Computed values

| Formula | System | Method | Remark | Interatomic distance between bonded O and Ge atoms [Å] | d(O–Zr_ads) [Å] |
|---|---|---|---|---|---|
| Ge(100)(2×1) with 0.5 ML OH and 0.5 ML H paired on each dimer, with OH confined to one side of the row | surface O atom (bonded to Ge, and to Zr of the adsorbate; level with the adsorbate-free surface's top heavy atom) beside the adsorbed product of the step O-H* + Zr(NMe2)4 → O-Zr(NMe2)3* + HNMe2, coverage 0.78 per nm² | r2SCAN+rVV10 | the product may have lower forms | 1.77 | 1.96 |